Within rev-vdW-DF2, a sheet of SnSb2S2Te2 in R3m (2 layers) is found to have a mean distance to the nearest neighbour of 2.889 Å, a height between the outermost atoms of 23.45 Å and a mean spacing of the layers of 13.20 Å. The (100) surface of Pd2Au3Ag in C2/m (4.6 Å film) was studied in DFT-PBEsol, where its surface energy equals 1.2 J/m2. A sheet of WMoSe4 in C2/m (number of layers: 2) was studied in r2SCAN+D3(BJ), where its electron affinity equals 3.9 eV. A (110)-oriented surface of stishovite (SiO2) (14.8 Å slab) was studied in DFT (LDA), where its ionization energy equals 8.2 eV. As measured, SiO2 (amorphous) has an ionisation energy of 9.4 eV. The (10-10) surface of Pb6S5Se in P-3m1 (7.3 Å film) was studied in PET-OMat-S (machine-learned potential), where its surface energy equals 0.3 J/m2. Neutral antisite sulfur on the selenium sublattice in Hf2S3Se in P3m1 (24-site supercell, all Δμ = 0 relative to the elemental phases) was studied in MACE-MPA-0+D3(BJ) (machine-learned potential), where its formation energy equals -0.5 eV. Within PBE+D3(BJ), 2H-SnS2 is found to have a lattice constant a of 3.664 Å and a lattice constant c of 5.788 Å. In experiments on it, a = 3.649, c = 5.902 Å (single crystal, grown by chlorine vapor transport, 730-680 C, X-ray diffraction). InAlO3 in R32 was studied in RPBE+D3, where its volume equals 11 Å³/atom. A (10-10)-oriented surface of K2HgAs in P6_3/mmc (13.5 Å slab) was studied in DFT-PBE (remark: doubtful), where its work function equals 2.1 eV. C14 Cu2Cd was studied in DFT (r2SCAN), where its density of states within about 0.4 eV of the Fermi level equals 0.340 states/eV per atom. Within DFT-PBE, a (100)-oriented surface of Hf2CSi in Pmn2_1 (4.8 Å slab) is found to have a work function of 3.6 eV. Within DFT-PBE, the neutral fluorine interstitial in monoclinic ZnWO4 (24-atom supercell) is found to have a net spin moment of the cell of 1 μB and a largest spin moment on one atom of 0.630 μB. Within DFT-PBEsol, a (11-20)-oriented surface of Tl2VCS in P-6m2 (6.9 Å slab) is found to have a work function of 3.5 eV. La2IrAgSb2 in R3m was studied in DFT-PBEsol (remark: doubtful: it includes the strain energy of another functional's geometry), where its formation energy equals -0.7 eV/atom. CdZnTe2 in R3m was studied in bond-order (force field), where its volume equals 31 Å³/atom. A (110)-oriented surface of zircon-type YVO4 (7.5 Å slab) was studied in WC, where its surface energy equals 0.9 J/m2.